{"formula": "monoclinic Pb₂CoI₆", "sg": "C2/m, no. 12", "xc": "HSE06 hybrid DFT", "maximum local spin moment [Bohr magnetons]": 2.685}
{"formula": "Sc2VMoGa2", "sg": "P-4m2", "xc": "DFT-LDA", "remark": "doubtful", "maximum local spin moment [Bohr magnetons]": 0.000}
{"formula": "monoclinic VCa₅O₆", "sg": "C2/m, no. 12", "case": "+1% [010] uniaxial strain", "xc": "MVS", "remark": "not the ground state", "maximum local spin moment [Bohr magnetons]": 2.598}
{"formula": "TiAlO3", "sg": "R-3", "case": "+1% biaxial strain in the (0001) plane", "xc": "HSE06 hybrid DFT", "remark": "doubtful: the cells may be in different spin or electronic states, so their differences needn't come from the stated change", "maximum local spin moment [Bohr magnetons]": 0.861}
{"formula": "trigonal PuCs₂Cl₆", "sg": "P-3m1, no. 164", "case": "under biaxial strain of +2.4% in the (11-20) plane", "xc": "SCAN+rVV10", "maximum local spin moment [Bohr magnetons]": 4.254}
{"formula": "Be3Mn3Se4Te2", "sg": "P3m1", "xc": "HISS", "remark": "not the ground state", "maximum local spin moment [Bohr magnetons]": 4.590}
{"formula": "tetragonal MoCs₂OBr₅", "sg": "I4mm, no. 107", "case": "in the Cs₂MoOCl₅ lattice", "xc": "HSE06 hybrid DFT", "maximum local spin moment [Bohr magnetons]": 0.477}
{"formula": "triclinic Cd₂CuAs₂O₈", "sg": "P-1, no. 2", "xc": "LDA+U", "maximum local spin moment [Bohr magnetons]": 0.682}
{"formula": "CdRhF6", "sg": "R-3", "case": "on the lattice of HgRhF6", "xc": "HISS", "maximum local spin moment [Bohr magnetons]": 0.721}
{"formula": "tetragonal MoKCs₂BrF₅", "sg": "I4mm, no. 107", "xc": "GAM", "maximum local spin moment [Bohr magnetons]": 2.631}
{"formula": "tetragonal AlNi₂AgO₄", "sg": "I-42m, no. 121", "case": "biaxially strained by +2.4% in the (110) plane, cell otherwise fixed", "xc": "HSE06 hybrid DFT", "maximum local spin moment [Bohr magnetons]": 1.754, "E_strained − E_unstrained [meV atom⁻¹]": -114.9, "⟨σ∥⟩ (tension positive) [GPa]": 3.635}
{"formula": "triclinic CoZnP₂O₇", "sg": "P1, no. 1", "xc": "PBEsol+U", "maximum local spin moment [Bohr magnetons]": 2.762}
{"formula": "LiRuF6", "sg": "P312", "case": "+2.4% biaxial strain in the (0001) plane, other dimensions held", "xc": "MS2", "maximum local spin moment [Bohr magnetons]": 2.125}
{"formula": "CuNb2O6", "sg": "P-1", "xc": "vdW-DF-cx+U", "remark": "not the ground state", "maximum local spin moment [Bohr magnetons]": 0.750}
{"formula": "tetragonal CuSrCl₄", "sg": "I4/mcm, no. 140", "xc": "SCAN", "remark": "not the ground state", "maximum local spin moment [Bohr magnetons]": 0.582}
{"formula": "NiSiO3", "sg": "R-3", "case": "on the lattice of NiGeO3", "xc": "TASK", "maximum local spin moment [Bohr magnetons]": 1.717}